First-principles data

[r2SCAN+DMFT at 600 K with no U on the anions] PrVO3 (space group P21/c) (remark: as a metal, which may be false; 4f levels left out): reflectivity at 633 nm (DMFT) = 14 %, Eg (paramagnetic, DMFT optics) = 0.0 eV
[r2SCAN+DMFT at 1000 K with no U on the anions] rhombohedral F6NiRu (space group R-3, rhombohedral), double counting: following, bands: r2scan, kelvin: 1000, wavelength: 633: reflectivity at 633 nm (DMFT) = 8 %, DMFT-calculated linear absorption coefficient for 633 nm light = 1.2 per μm, photon energy at which an insulator's DMFT absorption coefficient reaches 5 μm⁻¹ = 3.2 eV, solar absorptance αs of the 200 nm insulating film (DMFT) = 21.8 %
[r2SCAN+DMFT at 600 K with a fixed double counting] tetragonal Al4Ga4Mn4Y (space group I4/mmm, tetragonal), double counting: fixed, kelvin: 600, wavelength: 633: reflectivity at 633 nm (DMFT) = 51 %, DMFT-calculated linear absorption coefficient for 633 nm light = 57.4 per μm, DMFT optical conductivity integrated up to 0.5 eV, normalized to the band-structure value = 83 %, solar absorptance αs of the smooth metallic surface (DMFT) = 45 %, daylight transmittance of a 10 nm film of the metal from dynamical mean-field theory = 24 %